Simulation summary

When CoSn2 (I4/mcm) (+3% uniaxial strain along [110]) is calculated with DFT-PBEsol, the electronic density of states near the Fermi level (within about 0.2 eV) is 0.495 states/eV per atom, the energy relative to the unstrained structure is 8.949 meV atom⁻¹ and the uniaxial tensile stress (negative in compression) is 5.275 GPa.
We ran DFT-PBEsol on ScPdNiGa (F-43m) (remark: without LO-TO splitting) and found that its top zone-centre optical mode is 255 cm^-1.